1. slab model of the cubic ZrO2 (111) surface (Fm-3m, free-standing, 5 cation layers), at +1.5% biaxial strain, bare, held to its symmetry: r2SCAN+rVV10 (remark: the same calculation in HSE06 missed its lab check; keeps its phase only while its symmetry is held; the k-mesh can miss a band edge) ionisation energy (from the bulk band edge, mean of both faces) 7.05 eV
2. a free-standing (-111) film of 5 cation layers cut from monoclinic (P21/c) HfO2, with 2 × (O replaced by 2 F) on each face per 44 Å² cell: one-shot HSE06 on r2SCAN+rVV10 orbitals and geometries (remark: this method missed its lab check; the k-mesh can miss a band edge) ionisation energy (from the bulk band edge, mean of both faces) 9.05 eV
3. a free-standing (101) film of 8 cation layers cut from polar orthorhombic (Pca21) Hf0.5Zr0.5O2, polar axis c, Hf and Zr in alternate planes, at -1.5% biaxial strain, with 1 × (OH⁻ added on the positive face and H⁺ added on the negative face) per 36 Å² cell: HSE06 on r2SCAN+rVV10 geometries (remark: this method missed its lab check; sensitive to the arrangement of H; the k-mesh can miss a band edge) ionisation energy (from the bulk band edge, polarization's positive face) 7.00 eV, ionisation energy (from the bulk band edge, polarization's negative face) 6.90 eV